First-principles data

Compound & Symmetry & Case & Method & Calculated VBM–CBM gap [eV] \\
\hline
trigonal Al4 B3 Ga1 N8 & P3m1 & - & evGW@r2SCAN & 2.65 \\
Bi8Te3 & R-3m & - & DFT (LDA) & 0.00 \\
tetragonal Co4 Rh1 & I4/m & under 16 GPa pressure & PBEsol+SOC & 0.00 \\
rhombohedral As3 Bi1 Ga5 N1 & R3m & - & DFT-HSE06 & 0.00 \\
HfZr2STe5 & Cm & -1% biaxial strain in the (001) plane & DFT (LDA) & 0.00 \\
rhombohedral Be1 Hg3 S1 Te3 & R3m & - & DFT-r2SCAN & 0.60 \\
orthorhombic Ge1 Ni4 Si3 Zr3 & Imm2 & - & optB86b-vdW & 0.00 \\
FeMoB2 & Amm2 & - & DFT (LDA) & 0.00 \\
Sr3GeO & Pnma & +0.75% biaxial strain in the (001) plane & DFT-HSE06 & 0.87 \\
Nb4W2CoNi & R-3m & - & r2SCAN+rVV10 & 0.00 \\
rhombohedral As5 Ga5 In2 Sb2 & R3m & under 4 GPa pressure & DFT-HSE06 & 0.44 \\
C4H16Cl4FeN2 & P21/c & at 1.5 GPa & rVV10 & 0.22 \\
rhombohedral Ba1 Ir1 La2 & R$\bar{3}$m & -0.5% biaxial strain parallel to (0001) & DFT-r2SCAN & 0.00 \\
orthorhombic S2 Se1 Te1 W2 & Imm2 & - & DFT-r2SCAN & 0.00 \\
orthorhombic Fe1 Ge4 La2 & Amm2 & - & DFT-r2SCAN & 0.00 \\
trigonal Al1 As1 Ga1 P1 & P3m1 & -1.5% biaxial strain parallel to (0001) & GW (G₀W₀@PBE) & 1.59 \\